Task: estimate the r2SCAN meta-GGA result for PtTm3 [Pnma, #62] (remark: 4f moments left out).
Answer: volume scaling exponent of the magnetic moment 1.61 and K 62.4 GPa

Q: What does r2SCAN meta-GGA give for Pt2Rh4Mg2B [I4/mmm, #139]?
A: The resistivity–mean free path product along the worst axis is 9.42 ×10⁻¹⁶ Ω m².

Q: What does r2SCAN meta-GGA give for In4PtIrSr2 [Amm2, #38]?
A: The Bader volume averaged over Sr sites is 19.4 Å³, the Bader volume averaged over Ir sites is 27.9 Å³, the Bader volume averaged over Pt sites is 28.0 Å³ and the Bader volume averaged over In sites is 25.2 Å³.

Task: estimate the GW (G0W0 from r2SCAN) result for Bi2O2(C4O4) [C2/m].
Answer: computed E_gap 4.28 eV

Q: What does r2SCAN meta-GGA give for AuHf2P [R-3m, #166]?
A: The bare Drude plasma energy is 3.38 eV, the smallest principal Drude plasma energy ħω_p is 2.99 eV, the lowest plasmon energy is 13.99 eV, the quasi-static Q_LSPR (−ε_1/ε_2) at 633 nm is 0.15, the percentage of solar radiation absorbed by an opaque slab is 44 % and the fraction of daylight transmitted by a 10-nm-thick film is 29 %.

Q: What does r2SCAN meta-GGA give for Cu2YSe3 [C2/m, #12]?
A: The V_zz(Y) is -1.06 ×10²¹ V/m² and the quadrupole asymmetry parameter for yttrium is 1.

Q: What does r2SCAN meta-GGA give for BaScPuO6 [P-31c]?
A: The electron band mass is 24.00 m0.

Task: estimate the r2SCAN meta-GGA result for HfZrZn2 [Fm-3m].
Answer: Hf–Zn nearest-neighbor distance 2.86 Å and Zr–Zn nearest-neighbor distance 2.86 Å

Q: What does r2SCAN meta-GGA give for IrFeNb6 [Pm-3, #200]?
A: The unscreened plasma frequency is 3.13 eV, the RMS Fermi velocity is 2.66 ×10⁵ m/s and the ρλ is 14.6 ×10⁻¹⁶ Ω m².

Q: What does HSE06 hybrid DFT give for Fr2PtSb [Amm2]?
A: The size of the largest magnetic moment inside any platinum atomic sphere is 0.26 μB and the size of the largest magnetic moment inside any antimony atomic sphere is 0.13 μB.

Q: What does r2SCAN meta-GGA give for La2Ni3Ga6 [P-62m]?
A: The ε′(633 nm) is -5.4 and the imaginary relative permittivity (2nk) at 633 nm is 11.

Task: estimate the r2SCAN meta-GGA result for AgPt2Mg8 [C2/m, #12].
Answer: number of electrons in occupied 5d states per Pt atom 9.6, Pt 5d-band center vs. E_F (occupied states) -3.54 eV, number of electrons in occupied 4d states per Ag atom 9.9 and Ag 4d-band center vs. E_F (occupied states) -5.15 eV